Calculated properties

compound	case	functional	remark	result
otherwise H-covered Si(110)	reaction SiH3CH3(g) → SiH3* + CH3* (dissociative adsorption) at two bonded surface atoms (bare Si and bare Si), 1.25 nm² cell	transition-state theory on RPBE//r2SCAN+rVV10	r2SCAN+rVV10 missed its lab check on barriers	decadic logarithm of the rate per available site in 1/s, from the gas phase over the barrier, at 1 Torr and 400 °C -10.1; decadic logarithm of the rate per available site in 1/s, from the gas phase over the barrier, at 1 Torr and 600 °C -7.4; decadic logarithm of the rate per available site in 1/s, from the gas phase over the barrier, at 1 Torr and 800 °C -5.7; decadic logarithm of the rate per available site in 1/s, from the gas phase over the barrier, at 1 Torr and 1000 °C -4.5
α-cristobalite SiO2(101) with 4.9 single silanols per nm²	etch step (*O)3Si(OCH3) + H2O(g) → (*O)3Si(OH) + CH3OH(g) (H2O replacing OCH3), 1.63 nm² cell	transition-state theory on HSE06-D3(BJ)//r2SCAN+rVV10 with a ωB97M-V cluster correction	r2SCAN+rVV10 missed its lab check on barriers	log base 10 of the number of barrier crossings per second per open site from the gas at 25 °C and 1 Torr -14.9; log base 10 of the number of barrier crossings per second per open site from the gas at 250 °C and 1 Torr -7.9; log base 10 of the number of barrier crossings per second per open site from the gas at 600 °C and 1 Torr -4.0; base-10 logarithm of the first-order rate constant in s⁻¹ for reaction of the adsorbed reactant at 25 °C -14.4; base-10 logarithm of the first-order rate constant in s⁻¹ for reaction of the adsorbed reactant at 250 °C -3.0; base-10 logarithm of the first-order rate constant in s⁻¹ for reaction of the adsorbed reactant at 600 °C 3.0
Cl-terminated Si₀.₅Ge₀.₅(001)-(2×1) at the in-plane lattice parameter of Si (−2.0% strain)	reaction SiCl2(g) + Cl* → SiCl3* (insertion in a surface bond) at a surface Si atom, A = 2.36 nm² per surface cell	transition-state theory on r2SCAN+rVV10	not checked against measurements; one random arrangement of the alloy	decadic logarithm of the rate per available site in 1/s, from the gas phase over the barrier, at 1 Torr and 400 °C 0.3; decadic logarithm of the rate per available site in 1/s, from the gas phase over the barrier, at 1 Torr and 600 °C 0.6; decadic logarithm of the rate per available site in 1/s, from the gas phase over the barrier, at 1 Torr and 800 °C 0.7; decadic logarithm of the rate per available site in 1/s, from the gas phase over the barrier, at 1 Torr and 1000 °C 0.9; log₁₀ of the first-order rate constant for reaction from the adsorbed state, in s⁻¹, at 400 °C 9.1; log₁₀ of the first-order rate constant for reaction from the adsorbed state, in s⁻¹, at 600 °C 9.7
NH₂/NH-terminated β-Si₃N₄(0001) (6.0 and 6.0 nm⁻², respectively)	etch step (*N)2(*NH)SiF + CHF3(g) → (*N)2SiF2 + *NH(CHF2) (CHF3 breaking the Si-N back bond (to *NH)), surface area of 1.50 nm² per cell	transition-state theory on RPBE//r2SCAN+rVV10	r2SCAN+rVV10 missed its lab check on barriers	log10 of the rate in s⁻¹ at which a free site reacts over the barrier with the gas at 1 Torr, 25 °C -88.7; log10 of the rate in s⁻¹ at which a free site reacts over the barrier with the gas at 1 Torr, 250 °C -50.5; log10 of the rate in s⁻¹ at which a free site reacts over the barrier with the gas at 1 Torr, 600 °C -29.9
otherwise Cl-covered Ge(001)-2×1	reaction Si2H6(g) → Si2H5* + H* (dissociative adsorption) at the two atoms of one dimer (bare Ge and bare Ge), 2.56 nm² cell	transition-state theory on HSE06-D3(BJ)//r2SCAN+rVV10	r2SCAN+rVV10 missed its lab check on barriers	decadic logarithm of the rate per available site in 1/s, from the gas phase over the barrier, at 1 Torr and 300 °C 3.7; decadic logarithm of the rate per available site in 1/s, from the gas phase over the barrier, at 1 Torr and 400 °C 3.4; decadic logarithm of the rate per available site in 1/s, from the gas phase over the barrier, at 1 Torr and 500 °C 3.2; log₁₀ of the first-order rate constant for reaction from the adsorbed state, in s⁻¹, at 300 °C 6.1; log₁₀ of the first-order rate constant for reaction from the adsorbed state, in s⁻¹, at 400 °C 7.1; log₁₀ of the first-order rate constant for reaction from the adsorbed state, in s⁻¹, at 500 °C 7.8
4H-polytype SiC, (0001̄) surface with bilayer steps, remaining dangling bonds terminated by H	reaction SiH3CH3(g) → SiH2CH3* + H* (dissociative adsorption; SiH2CH3 goes to the C atom and H to the Si atom) at an atom of a step's edge and the lower terrace's nearest (bare Si and bare C), A = 2.62 nm² per surface cell	transition-state theory on r2SCAN+rVV10	this method missed its lab check on barriers; a barrierless path may exist; a lower path may exist; the saddle may be that of another motion	decadic logarithm of the rate per available site in 1/s, from the gas phase over the barrier, at 1 Torr and 1100 °C 3.6; decadic logarithm of the rate per available site in 1/s, from the gas phase over the barrier, at 1 Torr and 1350 °C 3.4; decadic logarithm of the rate per available site in 1/s, from the gas phase over the barrier, at 1 Torr and 1600 °C 3.3
hydroxylated m-ZrO₂(001) with 7.5 bridging OH groups per nm²	reaction O-Hf(NEtMe)3* + H2O → O-Hf(NEtMe)2(OH)* + HNEtMe (co-reactant's ligand exchange; following O-H* + Hf(NEtMe)4 → O-Hf(NEtMe)3* + HNEtMe; the grafted Hf is bonded to two O and one OH of the surface), A = 1.07 nm² per surface cell	transition-state theory on r2SCAN+rVV10	this method missed its lab check on barriers; a higher saddle may lie on the way; the barrier may be largely the molecule's release from another site	decadic logarithm of the rate per available site in 1/s, from the gas phase over the barrier, at 1 Torr and 200 °C 3.0; decadic logarithm of the rate per available site in 1/s, from the gas phase over the barrier, at 1 Torr and 300 °C 2.8; decadic logarithm of the rate per available site in 1/s, from the gas phase over the barrier, at 1 Torr and 400 °C 2.6; log₁₀ of the first-order rate constant for reaction from the adsorbed state, in s⁻¹, at 100 °C 2.2; log₁₀ of the first-order rate constant for reaction from the adsorbed state, in s⁻¹, at 200 °C 4.4; log₁₀ of the first-order rate constant for reaction from the adsorbed state, in s⁻¹, at 300 °C 5.7